DFT results

HSE06 gives Hf on Al's site in GaAlSb2 (P-4m2) (an ordered alloy) a distance between Hf and its nearest neighbor Sb in the +1 charge state of 2.80 Å, an off-centre displacement of the Hf atom at charge +1 of 0.03 Å, a distance between Hf and its nearest neighbor Sb in the 0 charge state of 2.79 Å and an off-centre displacement of the Hf atom at charge 0 of 0.04 Å.